Calculated properties

formula, symmetry, case, theory, remark, ¹¹⁵In isotropic hyperfine constant [MHz], axial hyperfine parameter b for indium-115 (with A∥ = a + 2b) [MHz]
bixbyite In2O3, Ia-3, "Hf on In's site next to Mg on In's site, charge +1, spin 1/2, on the In site with 6 O at a mean 2.18 Å and the In site with 6 O at a mean 2.19 Å, about C1 symmetry, nucleus: In with 5 O at 2.09 to 2.19 Å, 2.58 Å from the atom with the most spin", PBEsol on HSE06 geometries, the isotropic part lacks core polarization, -123, 1.29